- trigonal CaAu2AgZn2 (P-3m1, trigonal), (10-10)-oriented surface, slab thickness = 7.7 Å: HSE electron work function 4.30 eV
- Y2Ni2Ga (Immm), (100) surface, 6.2 Å film: HSE12s density of states within about 0.2 eV of the Fermi energy 0.676 states/eV per atom
- trigonal ordered Ga0.5Al0.5Se0.5S0.5 (P-3m1, trigonal), isolated sheet, 4 ML: HSE06+D3 mean nearest-neighbour (NN) spacing 2.385 angstrom, distance between the outermost atomic planes 29.38 angstrom, average spacing between neighboring layers 8.242 angstrom
- monoclinic cadmium metastannate (P21/m, monoclinic), (010)-oriented surface, slab thickness = 6.5 Å: GGA-PBEsol EA 5.30 eV